Computed values

## La2NiRuO6 [P21/c], double counting: following, kelvin: 1200
PBEsol+DMFT at 1200 K, paramagnetic results
paramagnet's gap by DMFT: 0.4 eV
paramagnet's largest lasting local moment along one axis by DMFT: 1.8 μB
largest instantaneous local moment along one axis by DMFT: 2.05 μB

## Cr3IrO7F [Amm2], double counting: following, kelvin: 600
PBEsol+DMFT at 600 K, paramagnetic results
paramagnet's gap by DMFT: 0.0 eV
paramagnet's largest lasting local moment along one axis by DMFT: 2.7 μB
largest instantaneous local moment along one axis by DMFT: 2.94 μB

## Cs4CoS2I2 [Immm], double counting: following, kelvin: 600
PBEsol+DMFT at 600 K, paramagnetic results
paramagnet's gap by DMFT: 1.8 eV
paramagnet's largest lasting local moment along one axis by DMFT: 2.8 μB
largest instantaneous local moment along one axis by DMFT: 2.84 μB

## La3Ni4P4O2 [I4/mmm]
PBEsol+DMFT at 600 K with a fixed double counting, paramagnetic results
paramagnet's gap by DMFT: 0.0 eV
mass enhancement by DMFT: 1.2
electronic heat capacity coefficient γ by DMFT, per formula unit: 12.1 mJ/(mol K²)
largest instantaneous local moment along one axis by DMFT: 1.01 μB
paramagnet's largest lasting local moment along one axis by DMFT: 0.0 μB
measured: band gap 0 eV (a metal, no gap)